{"compound": "Ba₂SrZr₃O₉ (barium strontium zirconium oxide)", "space_group": "P6₃/mmc, #194", "method": "HSE06", "E_f [eV atom⁻¹]": -3.3}